According to r²SCAN, monoclinic Ag₅AsS₅ [C2/m] has an average Bader volume of Ag of 19.1 Å3, an average Bader volume of As of 14.9 Å3 and an average Bader volume of S of 20.3 Å3. At the r²SCAN level, orthorhombic EuMnH₅ [Pnma] shows an average Bader volume of Eu of 17.9 Å3, an average Bader volume of Mn of 10.2 Å3 and an average Bader volume of H of 6.5 Å3. According to r2SCAN+rVV10, monoclinic Ag₅Br₄F₂ [C2/m] has an average Bader volume of Ag of 18.9 Å3, an average Bader volume of Br of 31.6 Å3 and an average Bader volume of F of 14.8 Å3. According to r²SCAN, Pt2MnAl [P4/mmm] has an average Bader volume of Pt of 21.2 Å3, an average Bader volume of Mn of 9.9 Å3 and an average Bader volume of Al of 5.7 Å3. At the r²SCAN level, monoclinic Na₂Pb₃HfS₆ [C2/m] shows an average Bader volume of Na of 9.3 Å3, an average Bader volume of Pb of 24.7 Å3, an average Bader volume of Hf of 12.7 Å3 and an average Bader volume of S of 30.2 Å3. At the r²SCAN level, monoclinic La₂Rh₂Al [C2/c] shows an average Bader volume of La of 22.6 Å3, an average Bader volume of Rh of 25.9 Å3 and an average Bader volume of Al of 14.2 Å3. According to r2SCAN+rVV10, KBaAg2Te4 [I4mm] has an average Bader volume of K of 21.1 Å3, an average Bader volume of Ag of 21.5 Å3, an average Bader volume of Ba of 27.0 Å3 and an average Bader volume of Te of 38.6 Å3. At the r²SCAN level, ZnNb6S8 [P-3] shows an average Bader volume of Zn of 24.6 Å3, an average Bader volume of Nb of 13.2 Å3 and an average Bader volume of S of 21.0 Å3. According to r²SCAN, trigonal NaLiRuCl₆ [P3̄1c] has an average Bader volume of Na of 9.6 Å3, an average Bader volume of Li of 3.6 Å3, an average Bader volume of Ru of 12.5 Å3 and an average Bader volume of Cl of 30.1 Å3. At the r²SCAN level, Cu2ZrTe2S [C2/m] shows an average Bader volume of Cu of 14.6 Å3, an average Bader volume of Zr of 14.4 Å3, an average Bader volume of Te of 35.1 Å3 and an average Bader volume of S of 27.7 Å3. At the r²SCAN level, tetragonal Dy₉Sb₅O₅ [P4/n] shows an average Bader volume of Dy of 16.7 Å3, an average Bader volume of Sb of 41.7 Å3 and an average Bader volume of O of 13.5 Å3. At the r²SCAN level, rhombohedral Mg₂GaVO₆ [R3] shows an average Bader volume of Mg of 4.6 Å3, an average Bader volume of Ga of 7.9 Å3, an average Bader volume of V of 6.4 Å3 and an average Bader volume of O of 12.7 Å3. At the r²SCAN level, orthorhombic VPd₂Au₅ [Pbam] shows an average Bader volume of V of 10.5 Å3, an average Bader volume of Pd of 15.8 Å3 and an average Bader volume of Au of 18.0 Å3. At the r²SCAN level, Ba3Zn4Al2 [C2/m] shows an average Bader volume of Ba of 31.8 Å3, an average Bader volume of Zn of 27.4 Å3 and an average Bader volume of Al of 23.8 Å3. According to r²SCAN, orthorhombic Mg₂In [Pnma] has an average Bader volume of Mg of 9.5 Å3 and an average Bader volume of In of 48.4 Å3. According to r2SCAN+U, monoclinic Ni₇(PO₄)₆ [C2/m] has an average Bader volume of Ni of 8.3 Å3, an average Bader volume of P of 2.9 Å3 and an average Bader volume of O of 14.0 Å3.